Calculated properties

According to HSEsol, a sheet of Ge6SnTe8 [R-3] (2 layers) has an electron affinity of 4.97 eV. According to HISS, the (101) surface of Sr2Sb2Te [I4/mmm] (12.5 Å film) has a calculated smallest direct gap of 0.504 eV. At the BEEF-vdW level, PdIrTe3 [Cmc21] shows a density of states within about 0.2 eV of the Fermi level of 0.596 states/eV per atom. At the DFT (r2SCAN) level, InBr2(001) [Pnna] (5.2 Å thick film) shows a surface energy of 0.05 J/m². According to DFT (r2SCAN), Mg2Y3(101) [P4/mmm] (10.9 Å thick film) has a density of states within about 0.2 eV of the Fermi level of 1.286 states/eV per atom. At the hybrid DFT (HSE06) level, Si substituting for Te (3-fold site) in rhombohedral Sb2Te3 [R-3m] (4.76% Si) shows a calculated widest gap near the Fermi level of 0.242 eV and a calculated gap between filled and empty levels of 0.048 eV. As measured, undoped Sb2Te3 (R-3m) has a band gap of 0.3 eV (300 K). At the hybrid DFT (HSE06) level, AgCuZnSiTe4 [I-4] shows a calculated widest gap near the Fermi level of 0.960 eV and a calculated gap between filled and empty levels of 0.960 eV. According to LDA (VWN), Fe2CoNi2(0001) [R-3m] (10.1 Å thick film) (remark: doubtful: it includes the strain energy of another functional's geometry) has a surface energy of 2.25 J/m².